Simulation summary

Compound  Space group  Functional  Remark  Result
Ir9NbZr2  P4/mmm  r2SCAN  -  field gradient Vzz (Zr) 0.40 ×10²¹ V/m²; field gradient's asymmetry (Zr) 0.00; quadrupole coupling size (Zr) 1.71 MHz; highest NQR line (Zr) 0.513 MHz; field gradient Vzz (Nb) -0.77 ×10²¹ V/m²; field gradient's asymmetry (Nb) 0.00
In2MgF4  C2/c  r2SCAN  -  electron density of states mass 2.0 m_e; effective density of conduction states at 300 K 7e+19 per cm³; distance to the next conduction band 0.67 eV; hole mass 0.68 m_e; hole density of states mass 1.1 m_e; effective density of valence states at 300 K 3e+19 per cm³
Ru5VHf4  P4/mmm  r2SCAN  -  sizes of spin moments (with spin-orbit coupling, V) 1.12 μB
Al6PtCo5  Cmmm  r2SCAN  -  magnetisation 0.011 T; spin polarisation at Fermi level 4 %
Ru4Hf3Y  R-3m  r2SCAN  -  field gradient Vzz (Y) 0.25 ×10²¹ V/m²; field gradient's asymmetry (Y) 0.00
Mg8Pd2In3  Cmmm  r2SCAN  -  electrons per atom (filled shells, Pd 4d) 9.7; band centre from the Fermi level (filled shells, Pd 4d) -3.37 eV; electrons per atom (filled shells, In 5s) 1.6; band centre from the Fermi level (filled shells, In 5s) -5.39 eV; electrons per atom (filled shells, In 5p) 3.1; band centre from the Fermi level (filled shells, In 5p) -2.43 eV
ZnMg4Y  Pmma  r2SCAN  -  nearest neighbours (Mg–Zn) 2.66 Å; nearest neighbours (Y–Zn) 2.96 Å; nearest neighbours (Mg–Mg) 3.03 Å
Al6HfSc5  Immm  r2SCAN  -  nearest neighbours (Sc–Al) 2.89 Å; nearest neighbours (Hf–Al) 2.91 Å
Mg6InGa2  Immm  r2SCAN  -  reflectance (450 nm) 79 %; reflectance (550 nm) 77 %; reflectance (633 nm) 75 %; reflectance (650 nm) 75 %
Ca5Ni2As  I4/mcm  r2SCAN  -  electrons per atom (filled shells, Ni 3d) 9.1; band centre from the Fermi level (filled shells, Ni 3d) -1.49 eV; electrons per atom (filled shells, As 4s) 1.8; band centre from the Fermi level (filled shells, As 4s) -10.72 eV; electrons per atom (filled shells, As 4p) 4.9; band centre from the Fermi level (filled shells, As 4p) -2.73 eV
VTa3B8  P6/mmm  r2SCAN  -  colour CIELAB (L*) 86; colour CIELAB (a*) 0.00; colour CIELAB (b*) 7; colour CIELAB (C*) 7
PtNi8La2Ca  R-3m  r2SCAN  -  volume 15.4 Å³/atom
Zn3CuPt4La2  P-4m2  r2SCAN  metallic, and in good metals electrons carry most of the heat  bulk over shear modulus 4.45; longitudinal sound speed 3.72 km/s; transverse sound speed 1.55 km/s; mean sound speed 1.75 km/s; Debye temperature 196 K; minimum lattice thermal conductivity 0.53 W/(m K)
Y2PCl2  P-3m1  r²SCAN+rVV10  -  reflectance (450 nm) 28 %; reflectance (550 nm) 21 %; reflectance (633 nm) 11 %; reflectance (650 nm) 10 %
PdGeSe  Pca21  r2SCAN  -  mean Bader basin volume (Pd) 17.9 Å³; mean Bader basin volume (Ge) 16.4 Å³; mean Bader basin volume (Se) 21.9 Å³
La2BiH3  C2/m  r2SCAN  -  mean Bader charge (La) 1.69 e; mean Bader charge (Bi) -1.43 e; mean Bader charge (H) -0.65 e
SnIn2Pd3Sc3  Amm2  r2SCAN  -  mean interband ε2 from 800 to 2500 nm 23
C10H8FNO2S  P-1  r²SCAN+rVV10  -  nearest neighbours (C–H) 1.08 Å; nearest neighbours (C–N) 1.16 Å; nearest neighbours (C–F) 1.36 Å; nearest neighbours (C–C) 1.39 Å; nearest neighbours (O–S) 1.44 Å
Fr2SnAs2S6  P-3m1  r²SCAN+rVV10  -  electron density of states mass 0.61 m_e; effective density of conduction states at 300 K 1.2e+19 per cm³; distance to the next conduction band 1.49 eV; hole mass 0.92 m_e; hole density of states mass 1.6 m_e; effective density of valence states at 300 K 4.9e+19 per cm³
yttrium ferroborate  P3_121  r²SCAN+U  -  formation energy -2.50 eV/atom
AlZnV2  P4/mmm  r2SCAN  -  states at the Fermi level per eV per atom of its element (V 3d) 0.50; states at the Fermi level per eV per atom of its element (Zn 3d) 0.007; states at the Fermi level per eV per atom of its element (Al 3p) 0.088
YPS4  I41/acd  r2SCAN  -  bulk over shear modulus 1.79; longitudinal sound speed 5.10 km/s; transverse sound speed 2.88 km/s; mean sound speed 3.21 km/s; Debye temperature 336 K; minimum lattice thermal conductivity 0.75 W/(m K)
PuZn2Cs2Te4  C2/m  r²SCAN+rVV10  -  nearest neighbours (Zn–Te) 2.64 Å; nearest neighbours (Pu–Te) 3.20 Å; nearest neighbours (Cs–Te) 3.81 Å
Pd2Co  Pnma  r2SCAN  -  volume 13.9 Å³/atom
Sn4Cu4La7SrO24  Pm  r2SCAN  -  volume 12.9 Å³/atom
SnAuLi2  F-43m  r2SCAN  -  unscreened plasma energy of free electrons 6.81 eV; lowest plasmon 2.27 eV; width of clear window above plasmon 0.18 eV; plasmonic quality −ε1/ε2 at 633 nm 2.8; sunlight absorbed by an opaque piece 31 %; daylight through a 10 nm film 83 %
Ca19Ag8N7  Fm-3m  r2SCAN  metallic, and in good metals electrons carry most of the heat  bulk over shear modulus 2.17; longitudinal sound speed 4.52 km/s; transverse sound speed 2.42 km/s; mean sound speed 2.70 km/s; Debye temperature 285 K; minimum lattice thermal conductivity 0.66 W/(m K)
Rb2NiBr6  Fm-3m  r²SCAN+U+rVV10  -  interband ε2 (0.5 eV) 19; interband ε2 (0.75 eV) 17; interband ε2 (1 eV) 5.6; interband ε2 (1.25 eV) 1.2; interband ε2 (1.5 eV) 0.74; interband ε2 (2 eV) 0.69
FeCrP  P2_1/m  HSE06  -  calculated band gap 0.00 eV
ZnTeO4  Pbcn  r2SCAN  -  mean electron effective mass 0.38 m_e
PtPd3W2  Pmm2  r2SCAN  -  electrons per atom (filled shells, W 5d) 4.8; band centre from the Fermi level (filled shells, W 5d) -3.12 eV; electrons per atom (filled shells, Pd 4d) 9.1; band centre from the Fermi level (filled shells, Pd 4d) -3.82 eV; electrons per atom (filled shells, Pt 5d) 8.8; band centre from the Fermi level (filled shells, Pt 5d) -4.28 eV
cubic spinel cadmium indium oxide  -  r2SCAN  -  gap slope with pressure 28.7 meV/GPa; calculated gap slope with log volume -4.23 eV; calculated least direct gap slope with log volume -4.11 eV; hydrostatic bulk modulus 148 GPa